First-principles data

formula & space group & system & method & remark & result & measured \\
\hline
LuAlO3 & P-3m1 & - & DFT (PBE) & - & reciprocal of the direction-averaged inverse hole effective mass 0.980 m₀ & - \\
LuY3O6 & R3 & (0001)-plane biaxial strain: +3.6% & DFT (PBE) & - & reciprocal of the direction-averaged inverse hole effective mass 1.232 m₀; mean in-plane stress σ_∥ (positive = tensile) 10.11 GPa & - \\
Cd3Bi2S2Cl8 & C2/m & - & PBE+D3(BJ) & - & reciprocal of the direction-averaged inverse hole effective mass 1.733 m₀ & - \\
LiK5Se3 & P-62m & - & DFT (PBEsol) & doubtful & reciprocal of the direction-averaged inverse hole effective mass 2.343 m₀ & - \\
W2CaBaO8 & I-4 & at 5 gigapascals & DFT-LDA & doubtful & reciprocal of the direction-averaged inverse hole effective mass 2.198 m₀ & - \\
titania (TiO2) & P42/nmc & - & DFT (PBE) & doubtful & reciprocal of the direction-averaged inverse hole effective mass 1.229 m₀ & TiO2 (anatase, I41/amd): hole mass = 0.8 m_e \\
InMn2LiTe4 & I-42m & - & DFT (PBE) & - & reciprocal of the direction-averaged inverse hole effective mass 1.306 m₀; largest single-site spin moment (m_max) 4.008 Bohr magnetons & - \\
YScAlN3 & Imm2 & - & DFT-LDA & - & reciprocal of the direction-averaged inverse hole effective mass 0.389 m₀ & - \\
SiGe & R3m & - & optB88-vdW & - & reciprocal of the direction-averaged inverse hole effective mass 0.153 m₀ & - \\
AZTS (Ag2ZnSnS4) & Pmn21 & - & DFT (PBE) & - & reciprocal of the direction-averaged inverse hole effective mass 0.290 m₀ & - \\
lead sulphide (PbS) & - & 2D slab & DFT (PBE) & - & reciprocal of the direction-averaged inverse hole effective mass 0.177 m₀ & - \\
MgGaScO4 & R3m & (10-10)-plane biaxial strain: +4.5% & DFT (PBE) & doubtful & reciprocal of the direction-averaged inverse hole effective mass 1.298 m₀ & - \\